When CH4 adsorbed on Al-terminated γ-TiAl(110) precovered with 10.2 CH3 per nm² (1.37 nm² cell) is calculated with optB88-vdW//rev-vdW-DF2 (remark: the same calculation in rev-vdW-DF2 missed its lab check on clean surfaces; the surface itself rearranges; the layer rearranges into a lower form than its reference; may include a further rebuilding of the surface), the ΔE$_{ads}$ (negative for stable adsorption) is -0.17 eV and the adsorption energy penalty vs. the clean surface (positive = weaker binding) is -0.02 eV.
We ran r2SCAN meta-GGA on an O atom (bonded to 1 Ga and 2 Zn at 1.90 to 1.91 Å) in amorphous oxide of Ga and Zn in the atomic ratio 2:1 (sample 6, generated by quenching, no defect introduced) (remark: such values missed their lab check; a learned potential made the glass) and found that its ¹⁷O NMR quadrupolar coupling parameter C_Q is 5.62 MHz and its asymmetry η$_Q$ of the quadrupole coupling tensor is 0.13.